According to r2SCAN+rVV10, CrSe2 (P-3m1) has a formation energy from the elements of -0.65 eV per atom.